adsorbate-free Pt(111), surface Pt atom (bonded to 9 Pt, and to O of the adsorbate; level with the adsorbate-free surface's top heavy atom) beside intact adsorbed iPrOH, surface coverage 0.94 nm⁻² / PBEsol ΔSCF on r²SCAN+rVV10 geometries / Pt 4f7/2 binding energy (referenced to the Fermi level, calibrated to one measured line) 70.97 eV / EB(Pt 4f7/2) − EB(substrate Pt 4f7/2) -0.10 eV